{"formula": "Y interstitial in a-NbN", "case": "optimized from starting points in the largest free-volume pockets, avg. over sites", "xc": "DFT (r2SCAN)", "remark": "this method missed its lab check; a learned potential made the glass; the glass settled further at some sites; other atoms move most in some hops; single hops understate the barrier to diffusion", "activation energy of the lowest-barrier elementary jump [eV]": 2.94, "transition-state solution energy for the easiest hop, relative to bulk yttrium [eV]": 1.74}
{"formula": "pristine α-Al₂O₃(0001)", "case": "surface Al atom (bonded to 3 O, and to Cl of the adsorbate; 0.4 Å above the adsorbate-free surface's top heavy atom; Al-O 1.69 to 1.84 Å, Al-adsorbate Cl 2.28 Å; one of 2 alike) beside the adsorbed product of the step SiCl3* → SiCl2* + Cl* (earlier: Si2Cl6 dissociates at its bond to SiCl3; SiCl3 = trichlorosilyl), 0.73 nm⁻² coverage", "xc": "r2SCAN on r2SCAN+rVV10 geometries", "remark": "the product may have lower forms", "Q_Bader of Al (ground state) [e]": 2.46, "net Bader charge of the core-ionized aluminum atom, core-hole charge included [e]": 2.86, "spread of the Al 2p3/2 initial-state shifts across like atoms (highest minus lowest) [eV]": 0.35}
{"formula": "alpha-GaN", "case": "complex of Mn at the Ga position and P at the N position, charge +1, spin 3/2, about Cs symmetry, nucleus: Ga with 4 N at 1.92 to 1.98 Å, 2.89 Å from the atom with the most spin, mean of 2 alike", "xc": "hybrid DFT (HSE06)", "Voronoi spin population of the atom [electrons]": 0.005, "s-projected spin magnetization within the atom's PAW sphere [electrons]": 0.002, "integrated p spin density inside the atomic PAW sphere [electrons]": 0.002, "atomic d spin population ρd (PAW sphere) [electrons]": 0.002}
{"formula": "Ru(0001), with a quarter layer of O in hcp hollows (2×2)", "case": "surface Ru atom (bonded to O and 9 Ru, and to Cl of the adsorbate; 1.1 Å below the adsorbate-free surface's top heavy atom; one of 4 alike) beside reacted SiMeCl3 (split into CH3ClSi (on O and Ru) and 2 × Cl (on Ru)), coverage 0.99 per nm²", "xc": "r2SCAN ΔSCF on r2SCAN+rVV10 geometries", "remark": "its lab check passed, but had no case like this; other products may be lower", "Ru 3d5/2 BE (vs. EF, one-point calibration to experiment) [eV]": 280.10, "ΔBE(Ru 3d5/2) vs. the substrate peak [eV]": 0.11, "initial-state contribution to the substrate-referenced ruthenium 3d5/2 binding-energy shift [eV]": 0.19, "relaxation contribution to the Ru 3d5/2 chemical shift with respect to the substrate peak [eV]": -0.08}
{"formula": "non-crystalline Ga-Zn oxide of metal composition Ga:Zn = 2:1", "case": "O atom (bonded to 2 Ga and 1 Zn; 3.60 Å from the defect) at interstitial H (charge +1; as a hydroxyl; nearest metals Ga at 2.5 Å, Zn at 2.6 Å, Ga at 3.2 Å, Zn at 3.3 Å and Ga at 3.3 Å)", "xc": "DFT (r2SCAN)", "remark": "such values missed their lab check; a learned potential made the glass; includes a lasting rearrangement of the glass", "electric quadrupole coupling constant C_Q of the O-17 nucleus [MHz]": 5.53, "EFG asymmetry parameter η": 0.12}
{"formula": "bare AlN(10-10)", "case": "Al atom (in C4H10AlO; bonded to O and C, and to 2 N of the surface) of reacted AlMe2(OiPr) (split into C4H10AlO (on Al and N) and CH3 (on Al)), coverage 0.59 per nm²", "xc": "r2SCAN on r2SCAN+rVV10 geometries", "remark": "other products may be lower", "Q_Bader of Al (ground state) [e]": 2.36, "net Bader charge of the core-ionized aluminum atom, core-hole charge included [e]": 2.49, "gain in QTAIM electron population of the adsorbate due to the core hole (exaggerates the charge transfer)": 0.46}
{"formula": "bare Mo(110)", "case": "band of the up-and-down vibration of H bonded to three Mo (mixed with the in-plane vibration of H bonded to three Mo; one mode per cell) at the reacting site after the step Me* → CH2* + H* (earlier: Me is adsorbed alone), 1.1 nm² cell", "xc": "r2SCAN+rVV10", "remark": "not checked against measurements; the product may have lower forms", "absolute IR intensity A per cell (E-field perpendicular to the surface) [km/mol]": 1.1}
{"formula": "amorphous Ga₂O₃ (a-Ga₂O₃)", "case": "Ga atom (bonded to 4 O; to 5 O without the defect; 2.47 Å from the defect) at an O vacancy (charge 0; the missing O was bonded to 4 Ga; nearest metals Ga at 1.2 Å, Ga at 1.7 Å, Ga at 2.2 Å, Ga at 2.5 Å and Ga at 3.5 Å)", "xc": "LAK on r2SCAN geometries", "remark": "such values missed their lab check; a learned potential made the glass", "NQCC C_Q for Ga-71 [MHz]": -22.7}
{"formula": "adsorbate-free buckled-dimer Si(100)-p(2×2) surface", "case": "one impact of a neutral 50 eV Xe atom, normal impact, in-plane distance from the aim point 1.79 Å for outermost-layer Si and 0.84 Å for Si at depth 1.4 Å, sample at 0 K, depths referenced to the topmost host atom, negative outward", "xc": "r2SCAN molecular dynamics", "remark": "one trajectory, not a mean", "projectile depth after 1.3 fs [angstrom]": -3.74, "projectile depth after 8.9 fs [angstrom]": -3.09, "projectile depth after 16.5 fs [angstrom]": -2.44, "projectile depth after 24.1 fs [angstrom]": -1.79, "projectile depth after 31.9 fs [angstrom]": -1.14, "projectile depth after 40.1 fs [angstrom]": -0.50}
{"formula": "gaseous MoO(OOH)Cl2", "xc": "ωB97X-D3(BJ)", "μ [D]": 3.34}
{"formula": "MgO", "sg": "Fm-3m", "case": "Co at the Mg position, charge +2, spin 1/2, about D3d symmetry, nucleus: O with 1 Co at 1.92 Å and 5 Mg at 2.13 to 2.36 Å, 1.92 Å from the atom with the most spin, mean of 6 alike", "xc": "DD-PBE0 on HSE06 geometries", "isotropic ¹⁷O hyperfine constant A_iso [MHz]": -1.90, "uniaxial hyperfine constant b of the oxygen-17 nucleus (A∥ = a + 2b) [MHz]": 11.6, "CQ(¹⁷O) [MHz]": -6.65, "Voronoi spin population of the atom [electrons]": -0.051}
{"formula": "interstitial H in amorphous In-Hf-Zn oxide (In:Hf:Zn = 3:1:2)", "xc": "hybrid DFT (HSE06)", "remark": "a learned potential made the glass; not checked against measurements; the RPA puts such levels lower in energy; some of its traps are shallow in r2SCAN, and may ionise in a larger cell", "σ[ε(+1/-1)] over samples, each charge at its lowest-energy site [eV]": 0.20}